Computed values

DD-PBE0 on HSE06 geometries run on 3C-SiC (space group F-43m), nearest-neighbor B_C–B_C pair, 3C polytype, charge -1, spin 1/2, about C2v symmetry, nucleus: Si with 3 C at 1.89 to 1.90 Å and 1 B at 1.92 Å, 1.92 Å from the atom with the most spin, mean of 4 alike finished: spin-up minus spin-down electron count in the atom's Voronoi cell = 0.002 electrons
r²SCAN on HSE06 geometries run on Si, nearest-neighbor S_Si–S_Si pair, charge +1, spin 1/2, about D3d symmetry, nucleus: Si with 4 Si at 2.35 to 2.37 Å, 5.91 Å from the atom with the most spin, mean of 12 alike (remark: probably depends on the cell's size; sensitive to the k-mesh) finished: spin-up minus spin-down electron count in the atom's Voronoi cell = 0.006 electrons
hybrid DFT (HSE06) run on monoclinic HfO2 (space group P2_1/c), nearest-neighbor Al_Hf–W_Hf pair, charge -1, spin 1, about C1 symmetry, nucleus: Hf with 7 O at 2.02 to 2.32 Å, 3.35 Å from the atom with the most spin finished: spin-up minus spin-down electron count in the atom's Voronoi cell = 0.004 electrons, d-orbital spin population in the atom's PAW sphere = 0.002 electrons
r²SCAN on HSE06 geometries run on ZrHfO4 (space group Pc), nearest-neighbor F_O–Mg_Hf pair, polar orthorhombic phase, Hf and Zr in alternate (001) planes, charge 0, spin 1/2, on the O site with 1 Hf and 2 Zr at a mean 2.11 Å, about C1 symmetry, nucleus: F with 2 Zr at 2.11 to 2.25 Å and 1 Mg at 2.28 Å, part of the defect, 3.03 Å from the atom with the most spin (remark: this charge is never the stable one) finished: spin-up minus spin-down electron count in the atom's Voronoi cell = 0.001 electrons
hybrid DFT (HSE06) run on GaP, nearest-neighbor Te_P–H_i pair, charge +1, spin 1/2, about Cs symmetry, nucleus: P with 1 H at 1.50 Å and 4 Ga at 2.36 to 2.62 Å, 2.62 Å from the atom with the most spin (remark: this charge is never the stable one) finished: spin-up minus spin-down electron count in the atom's Voronoi cell = 0.088 electrons, N_s↑ − N_s↓ in the atom's PAW sphere = 0.003 electrons, PAW-sphere p spin population of the atom = -0.025 electrons, d-orbital spin population in the atom's PAW sphere = 0.047 electrons
r²SCAN on HSE06 geometries run on HfSiO4 (space group I4_1/amd), nearest-neighbor Y_Hf–V_O pair, charge 0, spin 1/2, about Cs symmetry, nucleus: Y with 7 O at 2.17 to 2.36 Å, part of the defect, 3.66 Å from the atom with the most spin (remark: this charge is never the stable one) finished: spin-up minus spin-down electron count in the atom's Voronoi cell = 0.063 electrons
r²SCAN on HSE06 geometries run on MgO, nearest-neighbor B_Mg–F_O pair, charge +1, spin 1/2, about Cs symmetry, nucleus: F with 5 Mg at 2.00 to 2.20 Å, part of the defect, 2.75 Å from the atom with the most spin finished: spin-up minus spin-down electron count in the atom's Voronoi cell = 0.045 electrons
r²SCAN on HSE06 geometries run on cubic Y2O3 (space group Ia-3), nearest-neighbor Si_Y–Zr_Y pair, charge +1, spin 1/2, on the Y site with 6 O at a mean 2.28 Å and the Y site with 6 O at a mean 2.28 Å, about C1 symmetry, nucleus: Zr with 6 O at 2.05 to 2.76 Å, part of the defect and with the most spin (remark: this charge is never the stable one) finished: spin-up minus spin-down electron count in the atom's Voronoi cell = 0.443 electrons
r²SCAN on HSE06 geometries run on cubic diamond (C), Au_C defect, charge +1, spin 1, about C3v symmetry, nucleus: C with 3 C at 1.50 Å and 1 Au at 1.90 Å, 1.9 Å from the atom with the most spin finished: spin-up minus spin-down electron count in the atom's Voronoi cell = -0.002 electrons
r²SCAN on HSE06 geometries run on alpha-Al2O3, Ni_i defect, charge +1, spin 1/2, about Ci symmetry, nucleus: Ni with 6 O at 2.01 to 2.13 Å and 2 Al at 2.18 Å, part of the defect and with the most spin finished: spin-up minus spin-down electron count in the atom's Voronoi cell = 0.882 electrons
r²SCAN on HSE06 geometries run on GaN, nearest-neighbor Ge_Ga–F_i pair, charge +1, spin 1/2, about C1 symmetry, nucleus: F with 1 Ga at 1.87 Å, part of the defect, 2.15 Å from the atom with the most spin (remark: this charge is never the stable one) finished: spin-up minus spin-down electron count in the atom's Voronoi cell = 0.071 electrons
hybrid DFT (HSE06) run on beta-Si3N4, nearest-neighbor Hf_Si–V_N pair, charge -2, spin 1/2, on the N site with 3 Si at a mean 1.74 Å, about Cs symmetry, nucleus: Hf with 3 N at 2.06 to 2.07 Å, part of the defect and with the most spin finished: spin-up minus spin-down electron count in the atom's Voronoi cell = 0.458 electrons, N_s↑ − N_s↓ in the atom's PAW sphere = 0.002 electrons, PAW-sphere p spin population of the atom = 0.010 electrons, d-orbital spin population in the atom's PAW sphere = 0.302 electrons